Computed values

* 4H-SiC (P63mc), +4.5% biaxial strain in the (0001) plane: Tersoff (force field) strain-induced change in total energy 70.44 meV per atom, mean in-plane stress (negative in compression) 22.21 GPa